monoclinic BaTa₂S₆ (#12) | DFT (r2SCAN) | m_e*: 0.85 m₀
Ge₂SeTe, two-dimensional structure | rMS-RPBEl (remark: doubtful) | m_e*: 0.33 m₀
orthorhombic In₂GaAlN₄ (#44) | GLLB-SC | m_e*: 0.17 m₀
chalcopyrite CdSiAs₂ (#122), biaxially strained by -1.5% in the (100) plane | hybrid DFT (HSE06) | m_e*: 0.09 m₀
triclinic Ag₂Zn₂AlGaTe₆ (#1) | r2SCAN+D4 | m_e*: 0.12 m₀
tetragonal Sr₂Sc₂O₅ (#123) | MS2 | m_e*: 0.78 m₀
orthorhombic C₂H₂N₂S (#62) | rVV10 | m_e*: 1.84 m₀
tetragonal NaAlSe₂ (#122), +1.6% uniaxial deformation along [110] | hybrid DFT (HSE06) | m_e*: 0.23 m₀